Calculated properties

At the HSE06 level, Cs$_{3}$ScF$_{6}$ (P2$_{1}$/c) shows a calculated E$_{g}$^dir of 8.59 eV and a calculated band gap including spin-orbit coupling of 8.48 eV.